Simulation summary

[LAK on r²SCAN geometries] am-InGaZnO4, O atom (bonded to 1 Ga and 2 Zn; 3.01 Å from the defect) at an O vacancy holding two H (charge 0; as two H on metals; the missing O was bonded to 1 In, 1 Ga and 1 Zn; nearest metals Ga at 1.8 Å, Zn at 2.2 Å, In at 2.3 Å, Zn at 2.8 Å and Ga at 3.6 Å) (remark: such values missed their lab check; a learned potential made the glass; includes a lasting rearrangement of the glass): ¹⁷O quadrupole coupling C_Q (eQV_zz/h) = 4.22 MHz